First-principles data

With r2SCAN+SOC, we obtain for YZn6Zr5 in Immm a DOS within ~0.4 eV of EF of 0.648 states/eV per atom.